Calculated properties

According to r²SCAN, the Al2O3–IrZr interface (remark: a learned potential made the glass) has a work function of the parted electrode of 3.332 eV and a unrelaxed work of separation of 2.967 J/m².
According to r²SCAN, the ZrO2–crystalline Os interface (remark: a learned potential made the glass) has a work function of the parted electrode of 5.292 eV and a unrelaxed work of separation of 1.469 J/m².
According to r²SCAN, the HfO2–crystalline AlRe interface, interfacial oxygen 2 nm⁻² (remark: a learned potential made the glass) has a work function of the parted electrode of 4.460 eV and a unrelaxed work of separation of 2.469 J/m².
At the r²SCAN level, crystalline Ta3Sc on amorphous ZrO2 with 4.5 O/nm² between them (remark: a learned potential made the glass) shows a work function of the parted electrode of 3.681 eV and a unrelaxed work of separation of 3.467 J/m².